Computed values

Q: What does HSE12 give for the (11-20) surface of Cd3ZnSTe3 (R3m) (8.8 Å film)?
A: The electron affinity (EA) is 3.55 eV.

Q: What does DFT-HSE06 give for the (10-10) surface of Cs2ScCoBr6 (P-3m1) (19.7 Å film)?
A: The electron affinity (EA) is 2.09 eV.

In the lab, Cu2O (cuprite, Pn-3m) shows an electron affinity of 3.3 eV (approximate).
Task: estimate the HSE12s result for the (100) surface plane of orthorhombic Cu₂O (Cmcm) (thickness t = 3.7 Å).
Answer: electron affinity (EA) 3.64 eV

Q: What does PBEsol+D3(BJ) give for the (100) surface plane of tetragonal MgLa₂SiO₆ (I4/m) (thickness t = 10.7 Å)?
A: The electron affinity (EA) is 2.44 eV.

Task: estimate the DFT-PBEsol result for the (001) surface plane of tetragonal CsTl₂NbTe₄ (I4̄2m) (thickness t = 4.5 Å).
Answer: electron affinity (EA) 3.48 eV

Q: What does DFT-HSE06 give for the (010) surface plane of orthorhombic BeZnS₂ (Pmc2₁) (thickness t = 18.8 Å)?
A: The electron affinity (EA) is 2.35 eV.

Q: What does SCAN+rVV10 give for the (100) surface plane of orthorhombic Zn₂TaN₃ (Cmc2₁) (thickness t = 9.7 Å)?
A: The electron affinity (EA) is 3.19 eV.

Q: What does HSEsol give for the (110) surface of K3In2Br5 (I4/mmm) (6.5 Å film)?
A: The electron affinity (EA) is 1.78 eV.

Q: What does DFT-HSE06 give for a slab cut parallel to the (101̄1) plane of ZrGe₂O₆ (~12 Å thick, indexed on the ordered crystal's axes)?
A: The electron affinity (EA) is 3.30 eV.

Q: What does HSEsol give for the (112̄0) surface plane of trigonal KCrOsO₆ (P312) (thickness t = 10.2 Å) (remark: not the ground state; doubtful: this k-mesh is coarse for a metal)?
A: The electron affinity (EA) is 5.92 eV.

Q: What does WC give for the (110) surface of CsBaIrH6 (F-43m) (8.8 Å film)?
A: The electron affinity (EA) is 1.68 eV.

Q: What does vdW-DF3-opt1 give for the (001) surface plane of orthorhombic BaCu₂S₂ (Pnma) (thickness t = 20.4 Å)?
A: The electron affinity (EA) is 2.32 eV.